* InGaSTe, sheet: PBE (remark: doubtful) ionization potential (IP) 5.36 eV